Computed values

At the Meep, on r²SCAN level, PbLi₃ (Fm3̄m) shows a WGP extinction ratio at 193 nm of 4.4 dB and a WGP transmittance at 193 nm of 23 %.

According to Meep, on r²SCAN+U with the gap of HSE06, CrCuO₂ (P6₃/mmc) has a WGP extinction ratio at 193 nm of 31.8 dB and a WGP transmittance at 193 nm of 28 %.

At the Meep, on r²SCAN with the gap of HSE06 level, RuHo₆O₁₂ (R3̄) shows a WGP extinction ratio at 193 nm of 17.4 dB and a WGP transmittance at 193 nm of 41 %.

According to Meep, on r²SCAN, Mn₅SiC (Cmcm) has a WGP extinction ratio at 193 nm of 21.1 dB and a WGP transmittance at 193 nm of 29 %.